Cu₃Sn in P6₃/mmc, #194, geometry optimized at the r²SCAN level by r2SCAN+SOC => specific Sharvin conductance, (0001) plane 0.714 ×10¹⁵ S/m², specific Sharvin conductance, (101̄0) plane 0.734 ×10¹⁵ S/m², specific Sharvin conductance, (112̄0) plane 0.753 ×10¹⁵ S/m², specific Sharvin conductance, (101̄1) plane 0.765 ×10¹⁵ S/m²
diamond cubic Si, C_Si-Nᵢ, q = -1 by r2SCAN (remark: such values missed their lab check; one k-point can split like atoms by about 0.3 eV; the frozen core may make Si's shifts 10 to 20% too large) => Si 2p initial-state CLS (binding-energy scale, perfect-crystal reference) of one atom at a distance of 1.2 Å from the defect centre -0.31 eV, initial-state E_B(defective) − E_B(pristine) for Si 2p, averaged over 2 atoms 2.3 Å from the defect center 0.40 eV, Si 2p initial-state CLS (binding-energy scale, perfect-crystal reference) of one atom at a distance of 3.0 Å from the defect centre -0.80 eV, Si 2p initial-state CLS (binding-energy scale, perfect-crystal reference) of one atom at a distance of 3.1 Å from the defect centre 0.15 eV, initial-state Si 2p core-level binding energy shift relative to the pristine crystal, averaged over 2 atoms at 3.3 Å from the defect center (lower value of 2 inequivalent site types at that distance) -0.44 eV, initial-state Si 2p core-level binding energy shift relative to the pristine crystal, averaged over 2 atoms at 3.3 Å from the defect center (higher value of 2 inequivalent site types at that distance) -0.20 eV
wurtzite GaN in P63mc, interstitial Li, charge +1, no free-carrier scattering, 1e20 defects/cm³, averaged over directions by HSE06 (partly with r2SCAN force constants) + T-matrix and Boltzmann transport (remark: the same calculation in r2SCAN missed its lab check on dopants that give free carriers; the defect's scattering is probably a little low) => lattice thermal conductivity reduction at 300 K 31 %, thermal resistivity increment ΔW (300 K) 1.9 m K/kW
pair of neutral Cl and Ba atoms in vacuum, lowest potential curve found, separated-atom asymptote set to zero by scalar-relativistic PBE0 (remark: not checked against measurements) => pair interaction energy at an interatomic distance of 0.25 Å 9742.4 eV, pair interaction energy at an interatomic distance of 0.3 Å 6407.3 eV, pair interaction energy at an interatomic distance of 0.35 Å 4314.6 eV, pair interaction energy at an interatomic distance of 0.4 Å 3027.4 eV, pair interaction energy at an interatomic distance of 0.45 Å 2203.8 eV, pair interaction energy at an interatomic distance of 0.5 Å 1652.0 eV
the gas-phase dissociation SiMe(NH2)⁺ → SiMe⁺ + NH2 by ωB97M-V//ωB97X-D3(BJ) (remark: not checked against measurements) => dissociation energy D_0 3.44 eV
reaction Ru(hfac)2(CO)2* → Ru(CF3C(O)CC(CF3)O)(hfac)(CO)2* + H* on Ru(0001), hfac: hexafluoroacetylacetonate by RPBE//rev-vdW-DF2 (remark: this method puts whole depositions too far uphill) => reaction energy relative to isolated adsorbed species, without coadsorbate interactions -0.66 eV
I_2 stacking fault on the (0001) plane of a chemically disordered hcp Ru₀.₉₁₇Al₀.₀₈₃ alloy, segregation-free by RPBE on r2SCAN geometries (remark: the same calculation in r2SCAN missed its lab check) => fault energy per unit area 392 mJ/m²
Si-site Cl in the (112)[11̄0] symmetric tilt GB of MoSi₂ (C11b), with 1.22 solute atoms per square nanometre by LAK + Landauer transport (remark: the same calculation in r2SCAN missed its lab check on pure metals' clean boundaries; may not be converged; sensitive to the cell, as the crystal has few channels) => impurity-induced excess boundary resistance (resistance × area) 3.1 fΩ m², RA 19.5 fΩ m², mean electron reflection probability 69.4 %, Landauer conductance per unit area 0.03556 ×10¹⁵ S/m²